B4 Co3 Ir3 Sc2 (space group Cmmm) by HSE03 (remark: doubtful: the cell and its end members may not have kept one structure) → ΔE_mix vs. P6/mmm ScIr3B2 and P6/mmm ScCo3B2 9.001 meV per atom
B2 In2 P3 Sb1 (space group R3m) by DFT (r2SCAN) → V/N 20.2 A^3/atom
ordered Ga2Te0.5S1.5Se (space group Cm) by DFT (PBEsol) → K_0 27 GPa
Li3PSe4 (lithium tetraselenophosphate) (space group Pmn2_1), at 3 GPa by DFT (r2SCAN) → total (electronic + ionic) dielectric constant 6.5
Ge2 Hf6 Ni1 (space group P-62m), -1% uniaxial strain along [0001] by hybrid DFT (HSE06) → V/N 19.0 A^3/atom
ordered Hf0.5Ti0.5S3 (space group Pm) by rVV10 → V/N 20.1 A^3/atom
VRh7 (space group Fm-3m) by hybrid DFT (HSE06) → wavenumber of the lowest-lying optical phonon at the Brillouin zone centre (negative if imaginary) 90.24 cm-1
Ag2CdSiS4 (space group Pmn21), +1.2% shear strain between [010] and [100] by DFT (PBEsol) → wavenumber of the lowest-lying optical phonon at the Brillouin zone centre (negative if imaginary) 33.17 cm-1
CaS2 (calcium disulfide) (space group C2/c) by DFT (PBEsol) (remark: without LO-TO splitting) → ω_max(Γ) 410 cm-1
Br4 In1 K1 Tl2 (space group P2/m) by DFT (PBEsol) → wavenumber of the lowest-lying optical phonon at the Brillouin zone centre (negative if imaginary) 19.95 cm-1, average ε_∞ 4.871, directionally averaged long-wavelength refractive index 2.207
Ga1 In1 Se2 Te1 (space group Cm), -0.75% biaxial strain in the (001) plane by rVV10 → wavenumber of the lowest-lying optical phonon at the Brillouin zone centre (negative if imaginary) 11.47 cm-1
Ta2Nb2AsP3 (space group Cm) by DFT (r2SCAN) → average nearest-neighbor distance around Nb (CN = 6) 2.559 Å, average nearest-neighbor distance around Ta (CN = 6) 2.559 Å
B1 P1 Si2 (space group I-42d), at 8 GPa by AM05 (remark: without LO-TO splitting) → ω_max(Γ) 824 cm-1
Cu1 Ir1 Sc2 (space group Fm-3m), +2.4% biaxial strain in the (110) plane, other dimensions held by DFT (r2SCAN) → wavenumber of the lowest-lying optical phonon at the Brillouin zone centre (negative if imaginary) 83.87 cm-1
TaVAl (space group Imma) by MACE-MPA-0 (machine-learned potential) → wavenumber of the lowest-lying optical phonon at the Brillouin zone centre (negative if imaginary) 81.47 cm-1
Co1 Ru1 Sc1 Zr1 (space group P4mm), +2.4% biaxial strain in the (100) plane by PET-OMat-S (machine-learned potential) → wavenumber of the lowest-lying optical phonon at the Brillouin zone centre (negative if imaginary) 112.8 cm-1
Nb1 Pd1 W1 Zr1 (space group Immm), -2% uniaxial strain along [010] by DFT (r2SCAN) → V/N 17.2 A^3/atom
Al2 Pd9 Sn1 (space group P-3m1) by hybrid DFT (HSE06) → V/N 15.0 A^3/atom
ZrMn2As2 (space group I4/mmm) by DFT (LDA) → density of states within about 0.2 eV of the Fermi energy 0.800 states/eV per atom, spin polarization around the Fermi energy 18.91 %, largest local spin magnetic moment μ_spin 2.296 μ_B
Ni1 Pt1 Ti1 Zn1 (space group I-4m2) by DFT (PBEsol) → C13 167.9 GPa, C33 290.6 GPa, C44 95.91 GPa, unscreened plasma energy averaged over polarisation directions 1.608 eV, intraband plasma frequency ω_p (E ∥ ab) 1.752 eV, Drude ħω_p (c-axis component) 1.273 eV
Ag2HgSiSe4 (space group I-42m) by HISS → calculated smallest direct gap 1.454 eV
HfTaSi2O7 (space group C2) by CHGNet 0.3.0 (machine-learned potential) → V/N 11.9 A^3/atom
ordered CsMgAs0.5Sb0.5 (space group P4mm) by DFT (PBEsol) → Debye temperature Θ_D from the average sound velocity 187.0 K
Ca2 Mn1 O3 (space group Immm) by DFT (r2SCAN) → formation energy from the elements -2.76 eV/atom
C1 Ge1 Si1 (space group Imm2), +3% uniaxial strain along [100], other dimensions held by DFT (PBEsol) (remark: without LO-TO splitting) → ω_max(Γ) 641 cm-1
ordered Sc0.4In0.2Al0.4N (space group R3m) by DFT (PBEsol) → calculated smallest direct gap 1.643 eV
Au1 Pd1 Zn1 (space group I4mm) by HSE12s (remark: doubtful: it relaxed to a cell whose proportions differ from the given one's by over 8%) → wavenumber of the lowest-lying optical phonon at the Brillouin zone centre (negative if imaginary) 101.0 cm-1
Pt1 Ta1 (space group Cmcm) by DFT (PBEsol) → V/N 16.3 A^3/atom
ordered BaCaSi0.5Ge0.5Te4 (space group Pm) by DFT (r2SCAN) → wavenumber of the lowest-lying optical phonon at the Brillouin zone centre (negative if imaginary) -47.10 cm-1
Co1 Ge2 Hf1 (space group P4/nmm) by hybrid DFT (HSE06) → K_0 145 GPa
Cd3 S4 Sr1 (space group P4/mmm) by DFT (r2SCAN) → formation energy from the elements -1.13 eV/atom
C4 Nb1 Ti3 (space group Pmmm) by MACE-MPA-0 (machine-learned potential) → V/N 10.5 A^3/atom